Calculated properties

Task: estimate the r2SCAN result for Zn$_2$AgTlAs$_2$Se$_4$S$_2$ in I222, #23.
Answer: volume 25.0 Å³/atom

Task: estimate the HSE06 result for Y$_2$O$_2$S in P6$_3$/mmc, #194.
Answer: volume 16.4 Å³/atom

Task: estimate the r²SCAN+rVV10 result for In$_5$Tl$_6$AuRb$_2$Cs$_6$ in R-3c, #167.
Answer: shear modulus 8 GPa and Young's modulus 19 GPa

Q: What does r²SCAN+rVV10, from the Fermi surface give for AlScDy$_3$S$_7$ in P6$_3$, #173?
A: The mean plasma frequency is 1.25 eV.

Q: What does phonons alone in PBEsol, at 300 K give for GaZn$_2$Nb in P4/mmm, #123?
A: The mean free path of electrons at 300 K is 25.3 nm.

Q: What does HSE06+D3 give for Cd$_2$BaAs$_2$ in I4/mmm, #139?
A: The volume is 24.9 Å³/atom.

Q: What does r²SCAN with the coupling to phonons give for Al$_3$Ca$_3$SrSi$_5$ in P3m1, #156?
A: The Sommerfeld coefficient γ in r2SCAN is 12.72 mJ/(mol K²).

Task: estimate the r2SCAN result for Be$_5$Pt in F-43m, #216 (temperature: 300).
Answer: lattice thermal conductivity in its best direction at 300 K by the Boltzmann equation in r2SCAN 20.34 W/(m K), mean lattice thermal conductivity with one isotope of each element at 300 K by the Boltzmann equation in r2SCAN 20.56 W/(m K), share of the heat-carrying phonons' scattering that is by four-phonon collisions at 300 K by the Boltzmann equation in r2SCAN 5.6 %, free path beyond which half of the heat is carried at 300 K by the Boltzmann equation in r2SCAN 70.2 nm, lattice thermal conductivity along a at 300 K by the Boltzmann equation in r2SCAN 20.34 W/(m K) and lattice thermal conductivity along b at 300 K by the Boltzmann equation in r2SCAN 20.34 W/(m K)

Task: estimate the r2SCAN result for CrB$_2$ in P6$_3$/mmc, #194 (spin-orbit: if heavy).
Answer: resistivity at 300 K of a square wire 8 nm wide in r2SCAN, with any correction for spin-orbit coupling 22.4 μΩ cm

Q: What does r2SCAN give for AlW2O6 in P42/mnm?
A: The shear modulus is 153 GPa and the Young's modulus is 390 GPa.

Task: estimate the r²SCAN+U result for CrNiO$_3$ in P-1, #2.
Answer: volume 9.6 Å³/atom

Q: What does r²SCAN+rVV10 give for AgLaSrTe$_3$ in Pnma, #62?
A: The net moment is 0.00 μB/atom.

Task: estimate the r²SCAN+rVV10 result for GaIn$_3$Sb$_4$ in P-43m, #215.
Answer: energy of formation -0.19 eV/atom

Q: What does r2SCAN give for Ga$_4$CaSrI$_8$ in I-4, #82?
A: The energy of formation is -0.94 eV/atom.

Q: What does AMSET without the carriers' screening of phonons (r²SCAN's bands fitted to HSE06's, with spin-orbit coupling) give for MgZnAsI in P-3m1 (temperature: 900, bands: hse06, carriers: electrons, doping: 19)?
A: The rate at which polar phonons scatter electrons in the pure crystal at 900 K is 272.8 per ps and the Seebeck coefficient with 10¹⁹ electrons per cm³ at 900 K by AMSET is -486 μV/K.

Q: What does r²SCAN+rVV10 give for ZrP$_2$O$_6$S in I-42d, #122?
A: The volume is 16.0 Å³/atom.

Task: estimate the r2SCAN result for MnCoNi6 in Fm-3m.
Answer: shear modulus 102 GPa and Young's modulus 261 GPa

Q: What does DD-r²SCANH with spin-orbit coupling give for MgTiSb2O8 in Cmmm?
A: The calculated band gap is 4.43 eV.

Q: What does r²SCAN+rVV10 give for a (100) slab of MgSb$_2$ in I4$_1$22, #98 (remark: may be polar)?
A: The surface energy is 0.64 J/m2.

Q: What does Boltzmann equation in PET-OMat, on a structure that the potential relaxed and DFT didn't give for Tb$_2$GeO$_5$ in C2/c, #15 (temperature: 300)?
A: The share of the lattice thermal conductivity that is tunnelling between modes at 300 K by the Boltzmann equation in a learned potential is 18.85 %, the share of the heat-carrying phonons' scattering that is by four-phonon collisions at 300 K by the Boltzmann equation in a learned potential is 8.7 %, the free path beyond which half of the heat is carried at 300 K by the Boltzmann equation in a learned potential is 15.3 nm, the lattice thermal conductivity along a at 300 K by the Boltzmann equation in a learned potential is 1.92 W/(m K), the lattice thermal conductivity along b at 300 K by the Boltzmann equation in a learned potential is 2.24 W/(m K) and the lattice thermal conductivity along c at 300 K by the Boltzmann equation in a learned potential is 1.98 W/(m K).

Task: estimate the r2SCAN result for Zn$_2$Ir$_3$RhTi$_2$ in Pn-3m, #224.
Answer: density 13.44 g/cm³, energy above competing phases 0 meV/atom, cohesive energy 5.69 eV/atom and states at Fermi level 0.10 per eV per atom

Task: estimate the r²SCAN with the gap of HSE06, with independent particles result for BiDy$_3$K$_4$Se$_8$ in R-3m, #166.
Answer: film's extinction coefficient k at 193 nm 1.38 and film's refractive index n at 193 nm 2.18

Task: estimate the phonons alone in r²SCAN, at 300 K result for ZrCuAl4 in I4/mmm.
Answer: mean free path of electrons at 300 K in r2SCAN 11.4 nm

Task: estimate the r2SCAN result for TaWAs2 in P-6m2.
Answer: net moment 0.00 μB/atom

Q: What does anisotropic Eliashberg theory in r²SCAN give for Cu$_2$TlSe$_2$ in I4/mmm, #139?
A: The superconducting temperature by anisotropic Eliashberg theory in r2SCAN is 0.0 K.

Experimentally, TlBiS2 (R-3m) has a band gap of 0.4 eV.
Q: What does HSE06 give for TlBiS2 in R-3m?
A: The calculated least direct gap is 0.93 eV.

Task: estimate the phonons alone in r²SCAN, at 300 K result for Ag$_2$K$_3$ in C2/c, #15.
Answer: mean free path of electrons at 300 K in r2SCAN 11.2 nm

Task: estimate the r2SCAN result for LaIrTe in Pnma.
Answer: volume 24.8 Å³/atom

Task: estimate the r2SCAN result for a (11-2) slab of Ba$_2$HgB$_2$O$_6$ in C2/c, #15.
Answer: ionization energy 4.76 eV

Q: What does HSE06 give for Al$_6$Sb$_4$Te$_3$ in Imm2, #44?
A: The calculated least direct gap is 0.68 eV.

Q: What does r2SCAN give for Sn$_4$Y$_9$Se$_{10}$ in C2/m, #12?
A: The ratio of the second-greatest to the greatest of the three principal plasma energies is 0.98, the share of sunlight that a flat surface absorbs is 61 %, the transmittance of daylight through a film 200 nm thick is 0.00 %, the plasmonic quality −ε1/ε2 at 555 nm is 0.00, the reflectance at 555 nm is 27 % and the contrast of the reflectance between polarisations at 555 nm is 8 points.

Task: estimate the r²SCAN+U result for MgZnNi3O8 in R-3m (temperature: 300).
Answer: lattice thermal conductivity along c at 300 K by the Boltzmann equation in r2SCAN+U 7.42 W/(m K) and rise in the lattice thermal conductivity in r2SCAN+U at 300 K with one isotope of each element 2.8 %